DFT results

Formula	Space group	Method	Result
C17H13AgClN3S	#2	r2SCAN+rVV10 shifted to the HSE06 gap	refractive index n at 47° from [010] (λ = 589 nm) 1.70; refractive index for 589 nm light polarised at an angle of 40° to the a-axis 1.96; refractive index n at 46° from [010] (λ = 589 nm) 2.15
SmPt4In	F-43m	r2SCAN	L* (CIELAB colour) 81; CIE 1976 a* coordinate -4; CIELAB b* (+ yellow, − blue) 1; chroma in the CIE L*a*b* colour space 4
Ru4AuGa5	P4/mmm	r2SCAN	N(E_F) including spin-orbit coupling 0.61 per eV per atom
BaSiN2	#64	r2SCAN	average volume of barium atoms by Bader partitioning 23.6 Å^3; average volume of silicon atoms by Bader partitioning 3.3 Å^3; average volume of nitrogen atoms by Bader partitioning 17.0 Å^3